DFT results

## tetragonal SnSiTe [P4/nmm, no. 129], Te-site Se (Se_Te), 1 in 8
r2SCAN+rVV10 results
substitution energy: -0.42 eV

## rhombohedral Pb4SSeTe2 [R3m, no. 160], S-site Cl (Cl_S), 1 in 4
PET-OMat-S (machine-learned potential) results
substitution energy: -0.81 eV

## tetragonal Si3C2Ge [I-4m2, no. 119], C-site P (P_C), 1 in 10
GGA-PBEsol results
substitution energy: 0.45 eV

## hexagonal InTe [P63/mmc, no. 194], In-site Cd (Cd_In), 1 in 16
PBE+D3(BJ) results
remark: doubtful
substitution energy: 0.38 eV

## trigonal Cd3SSeTe [P3m1, no. 156], Te-site P (P_Te), 1 in 4
SevenNet-0 (machine-learned potential) results
substitution energy: 1.03 eV

## In5GaP6 [Pm], Ge substituting for In (site 1 of 5), 1 in 10
PET-OMat-S (machine-learned potential) results
substitution energy: 0.70 eV

## cubic SrHg [Pm-3m, no. 221], Hg-site Ga (Ga_Hg), 1 in 16
WC results
remark: doubtful: it includes the strain energy of another functional's geometry
substitution energy: -0.47 eV

## orthorhombic GaAlAsSb [Pmm2, no. 25], Ga-site Zn (Zn_Ga), 1 in 8
r²SCAN results
remark: doubtful
substitution energy: 0.55 eV

## WTe2, W-site Nb (Nb_W) in a sheet, 1 in 12
LDA results
remark: doubtful: it includes the strain energy of another functional's geometry
substitution energy: -1.01 eV

## GeSi3C4 [P3m1], B substituting for C (site 4 of 4), 1 in 16
PET-OMAD-S (machine-learned potential) results
substitution energy: 1.83 eV

## rock-salt BaS [Fm-3m, no. 225], S-site Br (Br_S), 1 in 16
PBE+D3(BJ) results
remark: doubtful: it includes the strain energy of another functional's geometry
substitution energy: 0.50 eV

## rhombohedral Cd6SSe5 [R3, no. 146], Cd-site Sb (Sb_Cd) (site 1 of 4), 1 in 12
GGA-PBEsol results
substitution energy: 2.18 eV

## cubic BaRuO3, Ba-site Na (Na_Ba), 1 in 7
GGA-PBEsol results
substitution energy: 3.24 eV

## MnZnS2 [Cm], Mg substituting for Zn, 1 in 8
LDA results
remark: doubtful: it includes the strain energy of another functional's geometry
substitution energy: -1.29 eV

## trigonal SiSn [P3m1, no. 156], Sn-site Bi (Bi_Sn) (next to 4 Sn), 1 in 12
SCAN results
remark: doubtful: it includes the strain energy of another functional's geometry
substitution energy: 0.63 eV

## rhombohedral Y2Pt2BiSb [R3m, no. 160], Sb-site Si (Si_Sb), 1 in 4
AM05 results
remark: doubtful: it includes the strain energy of another functional's geometry
substitution energy: 0.93 eV

## trigonal HgZn2S3 [P3m1, no. 156], S-site P (P_S) (site 5 of 6), 1 in 18
PET-OMAD-S (machine-learned potential) results
substitution energy: 1.44 eV

## monoclinic WMoTe4 [P21/m, no. 11], Te-site Bi (Bi_Te) (site 3 of 4), 1 in 16
r2SCAN+rVV10 results
remark: doubtful: it includes the strain energy of another functional's geometry
substitution energy: 1.14 eV

## hexagonal MoSSe [P-6m2, no. 187], Mo-site Sc (Sc_Mo) (next to 6 S), 1 in 8
PET-OMat-S+D3(BJ) (machine-learned potential) results
substitution energy: -0.38 eV

## orthorhombic Hf3Nb5N8 [Pmm2, no. 25], N-site As (As_N) (site 2 of 4), 1 in 16
MACE-MPA-0 (machine-learned potential) results
substitution energy: 5.18 eV

## orthorhombic Mo3ReS8 [Pmm2, no. 25], Mo-site vanadium (site 1 of 3), 1 in 6
MACE-MPA-0 (machine-learned potential) results
remark: doubtful: it includes the strain energy of another functional's geometry
substitution energy: 0.41 eV

## hexagonal WMoS4 [P-6m2, no. 187], S-site Cl (Cl_S) (next to 3 W), 1 in 16
LDA results
remark: doubtful: it includes the strain energy of another functional's geometry
substitution energy: 1.35 eV

## tetragonal Fe2As [P4/nmm, no. 129], Fe-site Ni (Ni_Fe) (12-fold site), 1 in 16
GGA-PBEsol results
substitution energy: -0.18 eV

## ZrGa2-type TiAl2, Ti-site Nb (Nb_Ti), 1 in 12
PET-MAD-S 1.6 (machine-learned potential) results
substitution energy: 0.19 eV

## hexagonal TaTe2 [P63/mmc, no. 194], Te-site P (P_Te), 1 in 16
SevenNet-0 (machine-learned potential) results
remark: doubtful: it includes the strain energy of another functional's geometry
substitution energy: -0.11 eV

## C54 TiSi2, Ti-site Hf (Hf_Ti), 1 in 12
SevenNet-l3i5 (machine-learned potential) results
substitution energy: 0.16 eV

## trigonal Mg3Sb2 [P-3m1, no. 164], Mg-site Li (Li_Mg) (7-fold site), 1 in 27
r²SCAN results
substitution energy: 0.19 eV

## trigonal TiNb3Al2C2 [P3m1, no. 156], C-site B (B_C) (next to 3 Nb and 3 Ti), 1 in 8
PET-OMat-S (machine-learned potential) results
substitution energy: 0.93 eV

## L10 NiCu, Cu-site Pt (Pt_Cu), 1 in 16
PET-OMat-S (machine-learned potential) results
substitution energy: -0.45 eV

## orthorhombic GeSi5 [Pmma, no. 51], Si-site B (B_Si) (site 2 of 5), 1 in 40
GGA-PBEsol results
substitution energy: 0.80 eV

## GaS, Sn substituting for Ga in a sheet, 1 in 18
LDA results
remark: doubtful: it includes the strain energy of another functional's geometry
substitution energy: 2.20 eV

## MgHgSe2 [R3m], Te substituting for Se (next to 1 Hg and 3 Mg), 1 in 14
GGA-PBEsol results
substitution energy: 0.64 eV